Calculated properties

According to r2SCAN molecular dynamics, the recoil ejection of SiH from the surface of (100)-oriented Si₀.₅Ge₀.₅ (2×1 surface reconstruction, termination of 1 H/dimer atom) (SiH with 3 Si-Ge bonds to the surface given 8.318 eV of translational energy straight out along the normal, its Si starting 1.47 Å under the highest atom, single run in a 1.22 nm² cell at 0 K) has a maximum restoring force on SiH of 4.49 eV/Å, a vertical displacement of SiH at maximum force of 1.13 Å, a θ of ejected SiH (from the normal, on clearing the surface) of 53 degrees, a tangential translational energy of the SiH fragment as it breaks free of the surface of 0.56 eV, an internal (rotational + vibrational) kinetic energy of the ejected SiH as it comes clear of 0.08 eV and a kinetic energy Ek of the slab as the SiH comes free of the surface of 0.50 eV.